Computed values

threefold-coordinated oxygen vacancy in HfO₂ at Δμ(O) = −3 eV; VASP (PBEsol, Makov-Payne) (remark: Fermi level 2 eV below the conduction edge); formation energy (E_form) 1.81 eV